DFT results

| formula | space group | case | theory | remark | result |
|---|---|---|---|---|---|
| Ni2YGe | - | film, in (10-10) orientation,, approximately 10 Å thick, indexed in the ordered unit cell, with Pt on the outermost Ni sites | hybrid DFT (HSE06) | - | calculated VBM–CBM gap 0.00 eV |
| triclinic Al5InP2Sb4 | P1, triclinic | neutral P vacancy defect (next to 3 Al and 1 In), pure-element reservoirs, 36-atom supercell | r2SCAN+D3(BJ)-ATM | doubtful: it includes the strain energy of another functional's geometry | E_form 3.32 eV |
| (110)-oriented tetragonal Ti3NbHfC5 surface | I4mm, tetragonal | 4.4 Å thick layer | hybrid DFT (HSE06) | doubtful: it includes the strain energy of another functional's geometry | surface energy γ 1.88 J/m2 |
| (100)-oriented monoclinic Sn2Zn2GeO8 surface | C2/m, monoclinic | 5.2 Å thick layer | DFT (r2SCAN) | - | electron affinity χ 4.69 eV |
| Au4Ag3In2 | C2/m | - | HSEsol | - | calculated VBM–CBM gap 0.00 eV |
| tetragonal Zn11Yb | I4_1/amd, tetragonal | substitutional In impurity at the Zn site (site 1 of 3), 1 in every 22 substituted | DFT (r2SCAN) | - | lattice parameter along the a axis 10.55 Å; c-axis lattice parameter 6.762 Å; ⟨d⟩ from the doped site to its 12 NNs 2.879 Å; atomic volume change ΔΩ/Ω0 2.553 % |
| tetragonal NiCoZr2Sb2 | I-42d, tetragonal | - | hybrid DFT (HSE06) | - | DOS within ~0.4 eV of EF 0.347 states/eV per atom |
| ZrTiSe4 | P2/m | Ta substituting for Zr, 1 in 4 | HSEsol | - | DOS within ~0.4 eV of EF 0.271 states/eV per atom |
| triclinic CaNa2P2O7 | P-1, triclinic | neutral Na vacancy defect (6-fold site), 48-atom simulation cell | DFT (PBEsol) | - | M_tot per cell 1 Bohr magnetons; maximum spin magnetic moment on a single atom 0.093 Bohr magnetons |
| (100)-oriented orthorhombic HgBa2Sb2 surface | Cmc2_1, orthorhombic | 7.3 Å thick layer | DFT (r2SCAN) | - | electron affinity χ 2.94 eV |
| orthorhombic Pd5V | Cmmm, orthorhombic | - | DFT (r2SCAN) | - | lattice parameter along the a axis 3.881 Å; length of lattice vector b 11.64 Å; c-axis lattice parameter 3.891 Å; density 11.01 g cm⁻³; avg. NN distance rNN 2.708 Å; separation of the closest pair of atoms 2.700 Å |
| (110)-oriented cubic AlLiRb2H6 surface | Fm-3m, cubic | 11.3 Å thick layer | MACE-MPA-0 (machine-learned potential) | - | surface energy γ 0.37 J/m2 |
| Heusler GaCo2Fe | - | substitutional Sb impurity at the Fe site, 1 in every 8 substituted | PET-OMat-S (machine-learned potential) | - | energy of substitution 1.24 eV |
| monoclinic GaIn5PSb5 | Cm, monoclinic | substitutional Cd impurity at the In site (site 1 of 5), 1 in every 15 substituted | r2SCAN+rVV10+SOC | doubtful: it includes the strain energy of another functional's geometry | energy of substitution 0.50 eV |
| (110)-oriented cubic BiHgBaNa surface | F-43m, cubic | 8.5 Å thick layer | r2SCAN+SOC | doubtful: it includes the strain energy of another functional's geometry | surface energy γ 0.42 J/m2 |
| (11-20)-oriented rhombohedral ZnAg2Sr surface | R-3m, rhombohedral | 9.1 Å thick layer | hybrid DFT (HSE06) | - | workfunction 3.44 eV |
| (11-20)-oriented hexagonal Rh3Cr surface | P-6m2, hexagonal | 8.0 Å thick layer | r2SCAN+rVV10 | doubtful: it includes the strain energy of another functional's geometry | surface energy γ 3.18 J/m2 |
| tetragonal Al4Fe3 | I4/mmm, tetragonal | substitutional Os impurity at the Fe site (9-fold site), 1 in every 15 substituted | DFT (r2SCAN) | - | DOS within ~0.4 eV of EF 0.548 states/eV per atom; spin polarization near EF -27.65 %; M_tot per cell 24.24 Bohr magnetons; maximum spin magnetic moment on a single atom 2.318 Bohr magnetons |
| tetragonal PdTi2Si2 | P4/mbm, tetragonal | neutral Si antisite on the Ti site, 30-atom simulation cell | HSE12s | - | DOS within ~0.4 eV of EF 0.407 states/eV per atom |
| tetragonal Zr8C4O | P-4m2, tetragonal | substitutional B impurity at the C site (site 3 of 3), 1 in every 8 substituted | DFT (r2SCAN) | - | DOS within ~0.4 eV of EF 0.486 states/eV per atom |
| rhombohedral ZnMg3Ge2O8 | R-3m, rhombohedral | substitutional Sb impurity at the Ge site, 1 in every 4 substituted | WC | doubtful | M_tot per cell 0.125 Bohr magnetons; maximum spin magnetic moment on a single atom 0.023 Bohr magnetons |
| monoclinic V3BaO8 | P2_1/m, monoclinic | substitutional Cl impurity at the O site (site 6 of 6), dopant: Cl, 6.25% | TASK | - | M_tot per cell 3 Bohr magnetons; maximum spin magnetic moment on a single atom 1.092 Bohr magnetons |
| cubic Ir3Nb | Pm-3m, cubic | - | M11-L | - | DOS within ~0.4 eV of EF 0.295 states/eV per atom |
| orthorhombic Mo2SSe3 | Pmc2_1, orthorhombic | 2D form, 2 ML | r2SCAN+D3(BJ) | doubtful | electron affinity χ 4.53 eV |
| cubic TlNaFr2F6 | Fm-3m, cubic | substitutional O impurity at the F site, dopant: O, 4.17% | DFT (r2SCAN) | - | calculated widest DOS gap near the Fermi level EF 2.627 eV; calculated energy separation between the highest filled and lowest empty states 0.000 eV |
| In7GaP6Sb2 | Cm | Hg substituting for In (site 4 of 5), 1 in 14 | DFT-LDA | - | calculated energy separation between the highest filled and lowest empty states 0.000 eV |
| Zr3FeN | Cmcm | - | DFT (PBEsol) | - | formation energy per atom -0.92 eV per atom |
| orthorhombic RbK2Cs3S6 | Imm2, orthorhombic | - | PBEsol+D3(BJ) | - | calculated VBM–CBM gap 1.76 eV |
| monoclinic Ga2Zn4Ba3 | C2/m, monoclinic | neutral Ga antisite on the Zn site (next to 2 Ga and 1 Zn), pure-element reservoirs, 27-atom supercell | PET-OMat-S (machine-learned potential) | - | E_form -0.43 eV |
| In2Ga5P3Sb4 | P1 | Mg substituting for Ga (site 3 of 5), 1 in 15 | hybrid DFT (HSE06) | - | calculated energy separation between the highest filled and lowest empty states 0.000 eV |
| rhombohedral GaIn3ScN5 | R3m, rhombohedral | neutral N vacancy defect (next to 3 In and 1 Sc), 30-atom simulation cell | DFT (r2SCAN) | doubtful: the moment doesn't fit the electron count, so bands are partly filled on this k-mesh | M_tot per cell 0.875 Bohr magnetons; maximum spin magnetic moment on a single atom 0.081 Bohr magnetons |
| monoclinic MoNb2Ta2Se10 | Cm, monoclinic | - | SOGGA | - | DOS within ~0.4 eV of EF 0.575 states/eV per atom |